Computed values

formula  space group  system  method  remark  E_vac − E_CBM [eV]
Mo2S3Se  Pmc2_1, no. 26  sheet, layer count 4  HSE06+D3  doubtful  5.27
KO3I  P2_1/m, no. 11  (010) slab, 9.6-Å-thick slab  vdW-DF2  -  3.22
W4MoS6Te4  Cm, no. 8  sheet, layer count 2  r2SCAN+D3(BJ)  doubtful  3.50
CsNa2F3  Immm  (010) surface, 9.1 Å film  DFT-r2SCAN  -  0.55
wolframite-type MgMoO4  P2/c  (010) surface, 11.4 Å film  DFT-r2SCAN  -  4.02
In3Al2As4Sb  Imm2, no. 44  (100) slab, 8.5-Å-thick slab  DFT-PBEsol  -  4.05
pyrite-type magnesium ditelluride  -  (110) slab, 12.4-Å-thick slab  HSE06@PBE  -  3.57
NbS2Br2  -  Te-for-Br substitution in a sheet, 1 in every 12 substituted  sX-LDA  doubtful  5.04
Te2As2Se  R-3m, no. 166  sheet, 1 monolayer  mTASK  -  3.44
MnC2O6  R-3  sheet, 2 layers  r2SCAN+rVV10  -  5.73
CaC4O4 (calcium squarate)  I4_1/amd, no. 141  (110) slab, 9.7-Å-thick slab  TASK  -  2.81
SbSeCl  R-3m, no. 166  sheet, layer count 5  r2SCAN+D4  doubtful  5.37